formula; symmetry; functional; result
Sn5SeTe4; C2/m; DFT-PBEsol; bulk modulus 49 GPa
Ti4SiCN2; Pmm2; DFT-HSE06; formation energy -0.85 eV/atom